When GaP (in the InP lattice) is calculated with PET-OMAD-S (machine-learned potential), the arithmetic mean of the Voigt and Reuss shear moduli is 35.15 GPa, the polycrystalline Young's modulus (Hill) is 68.98 GPa, the elastic tensor component C11 is 62.85 GPa, the elastic tensor component C12 is 1.81 GPa, the elastic tensor component C44 is 38.63 GPa and the polycrystalline Poisson's ratio ν (Hill average) is -0.019. When unstrained GaP (zincblende, F-43m) is measured, the shear modulus is 58 GPa (isotropic polycrystal average), the Young's modulus is 142.9 GPa (isotropic polycrystal average) and the Poisson's ratio is 0.307.
When TiCoAgAl [P4mm, No. 99] is calculated with EAM (force field) (remark: doubtful: it relaxed to a cell whose proportions differ from the given one's by over 8%), the arithmetic mean of the Voigt and Reuss shear moduli is 37.21 GPa, the polycrystalline Young's modulus (Hill) is 100.1 GPa, the elastic tensor component C11 is 181.7 GPa, the elastic tensor component C12 is 62.17 GPa, the elastic tensor component C13 is 92.23 GPa and the elastic tensor component C33 is 122.6 GPa.